Simulation summary

* AlAcO3 (#221): r²SCAN bulk modulus 203 GPa